First-principles data

rocksalt indium phosphide in Fm-3m by GFN1-xTB (tight binding) → bulk modulus 99 GPa [experiment: bulk modulus = 130 GPa (6-coordinate, high-pressure phase)]